First-principles data

formula, space group, functional, result
Mo5ScW4, "P4/mmm, #123", DFT (r2SCAN), ρ × λ (worst axis) 40.5 ×10⁻¹⁶ Ω m²
CaCu3O4, "Cmmm, #65", hybrid DFT (HSE06), "calculated smallest direct band-gap energy Eg,dir 3.36 eV"
CsNpS5Sc, "Cmcm, #63", r2SCAN+rVV10 shifted to the HSE06 gap, refractive index for 589 nm light polarised parallel to the a-axis 2.69; refractive index n along [010] at λ = 589 nm 2.48; real part of the refractive index for E ∥ c at 589 nm 2.88
CsNpO8P2, "P-3, #147", DFT (r2SCAN), heat of formation -2.69 eV per atom